W5MoAl2 [P-4m2] was studied in EAM (force field), where its elastic constant C44 equals 96.92 GPa, its Poisson's ratio νH in the Hill approximation equals 0.317, its longitudinal sound velocity vl (polycrystalline) equals 5.790 km s⁻¹, its S-wave velocity of the polycrystalline material equals 2.999 km s⁻¹ and its Debye characteristic temperature from elastic data equals 390.7 K.

Ta6GeSi2 [P-62m] was studied in PET-OMat-S (machine-learned potential), where its elastic constant C44 equals 104.5 GPa, its Poisson's ratio νH in the Hill approximation equals 0.314, its longitudinal sound velocity vl (polycrystalline) equals 4.818 km s⁻¹, its S-wave velocity of the polycrystalline material equals 2.509 km s⁻¹ and its Debye characteristic temperature from elastic data equals 326.8 K.

GaAl4AsSb4 [R3m] was studied in DFT (r2SCAN), where its elastic constant C44 equals 29.94 GPa, its Poisson's ratio νH in the Hill approximation equals 0.257, its HV (empirical estimate) equals 5.000 GPa, its longitudinal sound velocity vl (polycrystalline) equals 4.817 km s⁻¹, its S-wave velocity of the polycrystalline material equals 2.755 km s⁻¹ and its Debye characteristic temperature from elastic data equals 299.6 K.

TiNi2Si [Fm-3m] was studied in DFT (PBEsol), where its elastic constant C44 equals 74.60 GPa and its Poisson's ratio νH in the Hill approximation equals 0.426.

Within hybrid DFT (HSE06), Ba2Pd [I4/mmm] is found to have an elastic constant C44 of 2.84 GPa, a Poisson's ratio νH in the Hill approximation of 0.358, a longitudinal sound velocity vl (polycrystalline) of 2.203 km s⁻¹, a S-wave velocity of the polycrystalline material of 1.036 km s⁻¹ and a Debye characteristic temperature from elastic data of 100.8 K.

AgAu2In [P4/mmm] was studied in PET-OMAD-S (machine-learned potential) (remark: doubtful: it relaxed to a cell whose proportions differ from the given one's by over 8%), where its elastic constant C44 equals 26.74 GPa, its Poisson's ratio νH in the Hill approximation equals 0.433, its longitudinal sound velocity vl (polycrystalline) equals 3.071 km s⁻¹, its S-wave velocity of the polycrystalline material equals 1.058 km s⁻¹ and its Debye characteristic temperature from elastic data equals 137.0 K.

Within hybrid DFT (HSE06), PbGe8Si3 [P3m1] is found to have an elastic constant C44 of 41.54 GPa, a Poisson's ratio νH in the Hill approximation of 0.214, a longitudinal sound velocity vl (polycrystalline) of 5.146 km s⁻¹, a S-wave velocity of the polycrystalline material of 3.103 km s⁻¹ and a Debye characteristic temperature from elastic data of 357.1 K.

Within PET-OMat-S (machine-learned potential), CuIr2 [P-3m1] is found to have an elastic constant C44 of 108.3 GPa, a Poisson's ratio νH in the Hill approximation of 0.279, a longitudinal sound velocity vl (polycrystalline) of 4.959 km s⁻¹, a S-wave velocity of the polycrystalline material of 2.747 km s⁻¹ and a Debye characteristic temperature from elastic data of 379.7 K.

TaRhNi [P63/mmc] was studied in DFT (PBEsol), where its elastic constant C44 equals 66.15 GPa, its Poisson's ratio νH in the Hill approximation equals 0.347, its longitudinal sound velocity vl (polycrystalline) equals 5.258 km s⁻¹, its S-wave velocity of the polycrystalline material equals 2.543 km s⁻¹ and its Debye characteristic temperature from elastic data equals 356.0 K.

Ga2AlBSb4 [P-42m] was studied in DFT (LDA), where its elastic constant C44 equals 47.37 GPa, its Poisson's ratio νH in the Hill approximation equals 0.255, its HV (empirical estimate) equals 5.757 GPa, its longitudinal sound velocity vl (polycrystalline) equals 4.590 km s⁻¹, its S-wave velocity of the polycrystalline material equals 2.631 km s⁻¹ and its Debye characteristic temperature from elastic data equals 297.4 K.

Ni6InSn [P-6m2] was studied in MACE-MPA-0 (machine-learned potential), where its elastic constant C44 equals 58.62 GPa, its Poisson's ratio νH in the Hill approximation equals 0.324, its longitudinal sound velocity vl (polycrystalline) equals 5.083 km s⁻¹, its S-wave velocity of the polycrystalline material equals 2.595 km s⁻¹ and its Debye characteristic temperature from elastic data equals 368.4 K.

TiZnIn2 [P4/mmm] was studied in PET-OMAD-S (machine-learned potential), where its elastic constant C44 equals 45.31 GPa, its Poisson's ratio νH in the Hill approximation equals 0.296, its longitudinal sound velocity vl (polycrystalline) equals 4.313 km s⁻¹, its S-wave velocity of the polycrystalline material equals 2.321 km s⁻¹ and its Debye characteristic temperature from elastic data equals 293.4 K.

Within PET-OMat-S (machine-learned potential), ZrTi2Mo [P4/mmm] (remark: doubtful: the cell is unstable against strain in DFT) is found to have an elastic constant C44 of 1.50 GPa and a Poisson's ratio νH in the Hill approximation of 0.450.

SrS3 [P-421m] was studied in PET-OMat-S (machine-learned potential), where its elastic constant C44 equals 16.85 GPa, its Poisson's ratio νH in the Hill approximation equals 0.281, its longitudinal sound velocity vl (polycrystalline) equals 4.457 km s⁻¹, its S-wave velocity of the polycrystalline material equals 2.459 km s⁻¹ and its Debye characteristic temperature from elastic data equals 287.4 K.

Within MACE-MPA-0 (machine-learned potential), LiIr2Ge2 [I4/mmm] is found to have an elastic constant C44 of 13.37 GPa and a Poisson's ratio νH in the Hill approximation of 0.368.

Within hybrid DFT (HSE06), ZrWCoSi2 [I-4m2] (remark: doubtful) is found to have an elastic constant C44 of 92.51 GPa, a Poisson's ratio νH in the Hill approximation of 0.293, a longitudinal sound velocity vl (polycrystalline) of 5.955 km s⁻¹, a S-wave velocity of the polycrystalline material of 3.222 km s⁻¹ and a Debye characteristic temperature from elastic data of 430.9 K.

AgCuPS4 [I-4] was studied in PET-OMAD-S (machine-learned potential), where its elastic constant C44 equals 16.51 GPa, its Poisson's ratio νH in the Hill approximation equals 0.399, its longitudinal sound velocity vl (polycrystalline) equals 3.859 km s⁻¹, its S-wave velocity of the polycrystalline material equals 1.581 km s⁻¹ and its Debye characteristic temperature from elastic data equals 194.0 K.

InAlO3 [R3m] was studied in PET-OMAD-S (machine-learned potential), where its elastic constant C44 equals 104.1 GPa, its Poisson's ratio νH in the Hill approximation equals 0.303, its longitudinal sound velocity vl (polycrystalline) equals 7.302 km s⁻¹, its S-wave velocity of the polycrystalline material equals 3.883 km s⁻¹ and its Debye characteristic temperature from elastic data equals 582.1 K.

Within MACE-MPA-0 (machine-learned potential), MoCuNi2 [I-4m2] is found to have an elastic constant C44 of 115.2 GPa, a Poisson's ratio νH in the Hill approximation of 0.332, a longitudinal sound velocity vl (polycrystalline) of 5.892 km s⁻¹, a S-wave velocity of the polycrystalline material of 2.956 km s⁻¹ and a Debye characteristic temperature from elastic data of 428.1 K.

Within SevenNet-l3i5 (machine-learned potential), CsLiZnTe2 [P3m1] is found to have an elastic constant C44 of 10.20 GPa, a Poisson's ratio νH in the Hill approximation of 0.304, a longitudinal sound velocity vl (polycrystalline) of 2.712 km s⁻¹, a S-wave velocity of the polycrystalline material of 1.440 km s⁻¹ and a Debye characteristic temperature from elastic data of 148.6 K.

Within PET-OMAD-S (machine-learned potential), ZnTl2Se4 [I-4] is found to have an elastic constant C44 of 22.26 GPa, a Poisson's ratio νH in the Hill approximation of 0.261, a longitudinal sound velocity vl (polycrystalline) of 2.758 km s⁻¹, a S-wave velocity of the polycrystalline material of 1.567 km s⁻¹ and a Debye characteristic temperature from elastic data of 172.6 K.

Within PET-OMat-S (machine-learned potential), ScSbCr2O6 [R3] (remark: not the ground state) is found to have an elastic constant C44 of 87.15 GPa, a Poisson's ratio νH in the Hill approximation of 0.285, a longitudinal sound velocity vl (polycrystalline) of 6.801 km s⁻¹, a S-wave velocity of the polycrystalline material of 3.731 km s⁻¹ and a Debye characteristic temperature from elastic data of 546.7 K.

Within DFT (PBEsol), Cd5S2Se2Te [R3m] is found to have an elastic constant C44 of 12.88 GPa, a Poisson's ratio νH in the Hill approximation of 0.367, a longitudinal sound velocity vl (polycrystalline) of 3.638 km s⁻¹, a S-wave velocity of the polycrystalline material of 1.666 km s⁻¹ and a Debye characteristic temperature from elastic data of 184.5 K.

In3GaAl2Sb6 [P-4m2] was studied in PET-OMAD-S+D3(BJ) (machine-learned potential), where its elastic constant C44 equals 30.82 GPa, its Poisson's ratio νH in the Hill approximation equals 0.299, its HV (empirical estimate) equals 3.536 GPa, its longitudinal sound velocity vl (polycrystalline) equals 3.874 km s⁻¹, its S-wave velocity of the polycrystalline material equals 2.075 km s⁻¹ and its Debye characteristic temperature from elastic data equals 220.8 K.

Within PET-OMat-S (machine-learned potential), Mg3Cu3In [R-3m] is found to have an elastic constant C44 of 25.53 GPa, a Poisson's ratio νH in the Hill approximation of 0.281, a longitudinal sound velocity vl (polycrystalline) of 4.471 km s⁻¹, a S-wave velocity of the polycrystalline material of 2.467 km s⁻¹ and a Debye characteristic temperature from elastic data of 312.9 K.

Within SevenNet-l3i5 (machine-learned potential), HfNi2B2 [I4/mmm] is found to have an elastic constant C44 of 107.3 GPa, a Poisson's ratio νH in the Hill approximation of 0.292, a longitudinal sound velocity vl (polycrystalline) of 5.773 km s⁻¹, a S-wave velocity of the polycrystalline material of 3.129 km s⁻¹ and a Debye characteristic temperature from elastic data of 476.7 K.

YGa3Al2 [P-3m1] was studied in MACE-MPA-0 (machine-learned potential), where its elastic constant C44 equals 26.51 GPa, its Poisson's ratio νH in the Hill approximation equals 0.359, its longitudinal sound velocity vl (polycrystalline) equals 4.517 km s⁻¹, its S-wave velocity of the polycrystalline material equals 2.121 km s⁻¹ and its Debye characteristic temperature from elastic data equals 265.8 K.

CaScCu2Si2 [P-3m1] was studied in SevenNet-0 (machine-learned potential), where its elastic constant C44 equals 26.68 GPa, its Poisson's ratio νH in the Hill approximation equals 0.304, its longitudinal sound velocity vl (polycrystalline) equals 5.326 km s⁻¹, its S-wave velocity of the polycrystalline material equals 2.826 km s⁻¹ and its Debye characteristic temperature from elastic data equals 361.6 K.

ScZr5 [P-62m] was studied in PET-OMAD-S (machine-learned potential), where its elastic constant C44 equals 30.01 GPa, its Poisson's ratio νH in the Hill approximation equals 0.317, its longitudinal sound velocity vl (polycrystalline) equals 4.566 km s⁻¹, its S-wave velocity of the polycrystalline material equals 2.365 km s⁻¹ and its Debye characteristic temperature from elastic data equals 279.1 K.

KScTe2 [P6_3/mmc] was studied in MACE-MPA-0 (machine-learned potential), where its elastic constant C44 equals 15.08 GPa, its Poisson's ratio νH in the Hill approximation equals 0.250, its longitudinal sound velocity vl (polycrystalline) equals 3.492 km s⁻¹, its S-wave velocity of the polycrystalline material equals 2.015 km s⁻¹ and its Debye characteristic temperature from elastic data equals 207.2 K.

Within MACE-MPA-0 (machine-learned potential), WAg5 [R32] is found to have an elastic constant C44 of 32.56 GPa, a Poisson's ratio νH in the Hill approximation of 0.330, a longitudinal sound velocity vl (polycrystalline) of 3.874 km s⁻¹, a S-wave velocity of the polycrystalline material of 1.951 km s⁻¹ and a Debye characteristic temperature from elastic data of 251.2 K.

Al2B6N5P3 [P3m1] was studied in PET-OMAD-S (machine-learned potential), where its elastic constant C44 equals 125.5 GPa, its Poisson's ratio νH in the Hill approximation equals 0.243, its longitudinal sound velocity vl (polycrystalline) equals 10.90 km s⁻¹, its S-wave velocity of the polycrystalline material equals 6.357 km s⁻¹ and its Debye characteristic temperature from elastic data equals 1001 K.